Simulation summary

r2SCAN+rVV10 predicts that C<sub>14</sub>H<sub>20</sub>N<sub>2</sub>O<sub>4</sub> (C2/c, No. 15) has an energy separation between the two highest valence bands of 0.00 eV.
DFT-r2SCAN gives LaMg5Zn2 (Immm) an interband ε<sub>2</sub> at 0.5 eV of 66, an interband ε<sub>2</sub> at 0.75 eV of 39, an interband ε<sub>2</sub> at 1 eV of 30, an interband ε<sub>2</sub> at 1.25 eV of 35, an interband ε<sub>2</sub> at 1.5 eV of 33 and an interband ε<sub>2</sub> at 2 eV of 20.
DFT-r2SCAN gives BaRhGa2 (Pmmn) an interband ε<sub>2</sub> at 0.5 eV of 49, an interband ε<sub>2</sub> at 0.75 eV of 59, an interband ε<sub>2</sub> at 1 eV of 29, an interband ε<sub>2</sub> at 1.25 eV of 18, an interband ε<sub>2</sub> at 1.5 eV of 12 and an interband ε<sub>2</sub> at 2 eV of 11.
DFT-r2SCAN gives Mg<sub>2</sub>Ga<sub>6</sub>Ge (Immm, No. 71) an E<sub>form</sub> of 0.04 eV per atom.
Experimentally, NdAl3(BO3)4 (R32) has a refractive index of 1.79 (huntite, in the basal plane) and a refractive index of 1.72 (huntite, along c). r2SCAN shifted to the HSE06 gap predicts that NdAl3(BO3)4 (R32) has a n<sub>⊥c</sub> (λ = 589 nm) of 1.76 and a refractive index along the c axis at 589 nm of 1.70.
r2SCAN+U gives InPuSnCl6 (P42nm) an E_above_hull of 82 meV atom⁻¹ and a mass density of 3.77 g cm⁻³.
DFT-r2SCAN predicts that La<sub>3</sub>AgAl<sub>2</sub> (P4/mmm, No. 123) has a reflection dip wavelength λ<sub>dip</sub> of 550 nm and a R<sub>min</sub> at the reflectivity dip of 58 %.
r2SCAN+U+rVV10 predicts that K<sub>2</sub>TlCrI<sub>6</sub> (R-3, No. 148) has a calculated bandgap of 1.19 eV.
r2SCAN + spin-orbit coupling gives C<sub>16</sub>H<sub>20</sub>N<sub>2</sub>O<sub>2</sub> (P1, No. 1) an energy separation of the spin-split valence bands of 0.00 meV and a CB spin splitting of 0.00 meV.
Measurements on ZnS (phase not stated) find a hole mass of 0.59 m_e. HSE06 + spin-orbit coupling predicts that 54R-ZnS (R3m) has a m<sub>e</sub>* (DOS) of 0.20 mₑ, an effective density of states in the conduction band at 300 K of 2.3e+18 per cm³, a m<sub>h</sub> of 1.3 mₑ, a smallest eigenvalue of the hole effective mass tensor of 1.2 mₑ, a largest principal hole effective mass of 1.7 mₑ and a hole DOS mass m<sub>dh</sub> of 1.4 mₑ.
DFT-r2SCAN predicts that RhPt<sub>14</sub>Sb (Cmmm, No. 65) has a plasma energy of 6.43 eV, a v<sub>F</sub>,rms of 4.94 ×10⁵ m/s, a ρ<sub>0</sub> × λ of 6.41 ×10⁻¹⁶ Ω m², a plasma frequency along the direction where it is lowest of 5.44 eV, a maximum plasma energy ħω_p of 6.90 eV and a resistivity × MFP along the best axis of 5.69 ×10⁻¹⁶ Ω m².
DFT-r2SCAN gives CaRuRh<sub>2</sub>Ga<sub>4</sub> (R-3m, No. 166) a mean Bader charge on calcium atoms of 1.41 e, a mean Bader charge on ruthenium atoms of -0.59 e, a mean Bader charge on rhodium atoms of -0.93 e and a mean Bader charge on gallium atoms of 0.26 e.
DFT-r2SCAN gives HfZrRuRh (F-43m, No. 216) a plasma energy of 5.21 eV, a v<sub>F</sub>,rms of 4.82 ×10⁵ m/s and a ρ<sub>0</sub> × λ of 9.31 ×10⁻¹⁶ Ω m².
DFT-r2SCAN gives La<sub>3</sub>PtIn (P2<sub>1</sub>/m, No. 11) a mean Bader charge on lanthanum atoms of 1.06 e, a mean Bader charge on platinum atoms of -2.02 e and a mean Bader charge on indium atoms of -1.17 e.
r2SCAN+rVV10 predicts that Ag<sub>5</sub>Au<sub>2</sub>Te<sub>4</sub> (C2/m, No. 12) has an average Bader volume of Ag of 20.3 Å3, an average Bader volume of Au of 22.4 Å3 and an average Bader volume of Te of 34.4 Å3.
DFT-r2SCAN predicts that Ca<sub>3</sub>Ga<sub>2</sub>O<sub>6</sub> (I4/mmm, No. 139) has a basal-plane hole effective mass of 0.78 mₑ.
r2SCAN+U gives V<sub>2</sub>O<sub>3</sub>F (Cmcm, No. 63) a total magnetic moment per atom of 0.50 μ_B/atom.
DFT-r2SCAN gives MoRhPt<sub>2</sub> (I-4m2, No. 119) (remark: metallic, and in good metals electrons carry most of the heat) a Pugh's ductility index (B/G) of 2.28, a longitudinal wave velocity of 5.29 km/s, a transverse sound velocity of 2.78 km/s, an average elastic wave velocity v<sub>m</sub> of 3.11 km/s, a Debye temperature (Θ<sub>D</sub>) of 378 K and a minimum lattice contribution to the thermal conductivity of 1.0 W/m-K.
DFT-r2SCAN gives Zr<sub>3</sub>Cu<sub>2</sub>Si<sub>4</sub> (C2/m, No. 12) a cell volume per atom of 15.8 A^3/atom.
r2SCAN+rVV10 gives C11H7Co2N3O7 (P-1) a m<sub>e</sub>* (3° from [01−1]) of 35 mₑ.
r2SCAN + spin-orbit coupling gives LaY3(BO3)4 (R32) a r2SCAN gap with SOC of 4.71 eV.
r2SCAN+rVV10 predicts that Pt<sub>3</sub>RhTe<sub>8</sub> (R-3m, No. 166) has a cell volume per atom of 27.0 A^3/atom.
DFT-r2SCAN predicts that MgNb<sub>5</sub>Rh<sub>6</sub> (P2/m, No. 10) has a Nb 4d partial density of states at the Fermi level per eV per Nb atom of 0.91 and a Rh 4d partial density of states at the Fermi level per eV per Rh atom of 0.41.
r2SCAN+rVV10 gives CuC<sub>10</sub>O<sub>2</sub>N<sub>2</sub>H<sub>8</sub>S<sub>2</sub> (P-1, No. 2) a m<sub>e</sub>* (7° from [10−1]) of 5.3 mₑ, an electron effective mass m<sub>e</sub>* (16° off the b-axis) of 22 mₑ and a m<sub>e</sub>* (34° from [1−11]) of 29 mₑ.